Computed values

Formula; System; Functional; Remark; Result
low-density amorphous InGaZnO4 (4.75 g/cm³); metal atom (of those within 4 Å) whose 1s level changes most at an O vacancy (charge +2); LAK ΔSCF on r2SCAN geometries; "not checked against measurements; a learned potential made the glass; some sites aren't minima in HSE06; some sites include a lasting rearrangement of the glass"; In 3d binding energy shift scatter (1σ, 12 sites where the selected atom is In) 0.31 eV
silanol-terminated SiO2 (α-cristobalite, (101) face) with 4.9 single ≡Si–OH sites per nm²; "Hf atom (in C9H17HfN2; bonded to 2 N and 5 C, and to O of the surface) of the adsorbed product of the step O-H* + HfCp(NMe2)3 → O-Hf(C5H5)(NMe2)2* + HNMe2, adsorption density 0.61 nm⁻²"; r2SCAN+rVV10; the product may have lower forms; "min. Hf-N bond distance 2.01 Å; longest Hf-N bond distance 2.10 Å; min. Hf-C bond distance 2.48 Å; longest Hf-C bond distance 2.53 Å; Hf–O bond length to the surface 1.98 Å; z coordinate relative to the highest non-hydrogen atom of the slab without adsorbate 1.7 Å"
NH2N(ads) → NH2(ads) + N(ads) on the Ru(10-15) surface; -; rev-vdW-DF2; not checked against measurements; reaction energy with each species adsorbed separately -2.01 eV
SiMe3(NEt2) adsorbed on hydroxylated monoclinic HfO2(-111), with 2.3 terminal OH and 2.3 bridging OH per nm²; coverage 0.76 × 10¹⁴ cm⁻², molecular state; rev-vdW-DF2//r2SCAN+rVV10; not checked against measurements; adsorption energy (negative if bound) -0.85 eV